| compound | space group | case | theory | remark | result |
|---|---|---|---|---|---|
| clean Si(001)-2×1 | - | reaction Si2H6(g) → Si2H5* + H* (dissociative adsorption; Si2H5 goes to the Ga atom and H to the Si atom) at the two atoms of one dimer (bare Si and bare Ga), 2.36 nm² cell | rev-vdW-DF2//r2SCAN+rVV10 | r2SCAN+rVV10 missed its lab check on barriers; one fragment hasn't reached its own site | activation barrier (from the adsorbed state) 0.42 eV; transition-state energy (relative to the separated reactants) -0.12 eV; overall barrier (largest rise from any state to a later one) 0.42 eV |
| Ga-Zn-O in the amorphous phase (Ga:Zn at. ratio 1:1) | - | O atom (bonded to 2 Ga and 1 Zn; 3.85 Å from the defect) at an O vacancy holding two H (charge +2; as one H on metal and a hydroxyl; the missing O was bonded to 2 Ga and 1 Zn; nearest metals Ga at 1.7 Å, Ga at 2.1 Å, Zn at 2.2 Å, Zn at 3.3 Å and Zn at 3.5 Å) | HSE06 on r2SCAN geometries | such values missed their lab check; a learned potential made the glass | quadrupole coupling C_Q of ¹⁷O 5.20 MHz |
| non-crystalline In–Ga–Zn oxide with [In]:[Ga]:[Zn] = 1:1:4 | - | Ga atom (bonded to 4 O at 1.80 to 1.87 Å), defect-free quenched configuration #3 | r2SCAN with semicore states | such values missed their lab check; a learned potential made the glass | quadrupole coupling C_Q of ⁷¹Ga -18.7 MHz |
| hexagonal BaCuSb | P6₃/mmc | r2SCAN-relaxed structure | PBEsol | without dispersion, so weakly bound layers or chains may lie too far apart; it has a gap, or nearly one, in some functional, so may be no metal | mean Fermi velocity 4.17 ×10⁵ m/s |